Simulation summary

Y2AlInN4 (Cm) | DFT-PBE (remark: doubtful) | harmonic average of the effective mass of holes over crystal directions: 0.612 m0